First-principles data

formula  symmetry  functional  result
C₁₀H₁₈O₇  P2₁  r²SCAN+rVV10  distance to the next valence band 0.00 eV
NaBC6H3F5  P21  r²SCAN+rVV10  formation energy -0.72 eV per atom